{"compound": "freestanding (110)-oriented tetragonal HfO2 (P42/nmc) thin film with a thickness of 6 cation layers", "system": "planes indexed using lattice constants 3.6, 3.6, 5.2 Å, surface oxygen replaced by NH, 2 on each face of the 26 Å² cell", "method": "r2SCAN+rVV10", "remark": "not checked against measurements; it may have no barrier to the lower form; the bare film was held to its symmetry; sensitive to the arrangement of H; only metastable", "ionization energy shift with respect to the bare film (referenced to the bulk band edge, average of both faces) [eV]": -1.75}